According to r2SCAN meta-GGA, NaAlO2 (space group P41212, tetragonal) has a longitudinal piezoelectric e constant maximised over direction of 0.00 C/m2, an effective d33 along the optimum direction of 0.0 pC/N, a maximum shear piezoelectric response d_shear of 0.6 pC/N, a hydrostatic piezoelectric strain coefficient (magnitude) of 0.0 pC/N, a highest longitudinal piezoelectric coefficient g of 0.0 mV m/N and a largest squared thickness coupling factor of 0.0 %.
At the r2SCAN meta-GGA level, Sr2InAlO5 (space group Cmc21) shows a longitudinal piezoelectric e constant maximised over direction of 0.75 C/m2, an effective d33 along the optimum direction of 11.0 pC/N, a maximum shear piezoelectric response d_shear of 10.0 pC/N, a hydrostatic piezoelectric strain coefficient (magnitude) of 6.5 pC/N, a highest longitudinal piezoelectric coefficient g of 107 mV m/N and a largest squared thickness coupling factor of 6.0 %.